niccolite (nickel arsenide), (10$\bar{1}$1) surface plane, spin polarisation off by r2SCAN => E$_{vac}$ − E$_{F}$ 4.9 eV
dimolybdenum carbide (Mo$_{2}$C) [No. 162], (21$\bar{3}$1) surface plane by r2SCAN => E$_{vac}$ − E$_{F}$ 4.1 eV [expt.: Mo2C (phase not stated): work function = 4.74 eV]